Calculated properties

r²SCAN predicts that PtAg (P4/mmm) has a volume of 16 Å³/atom.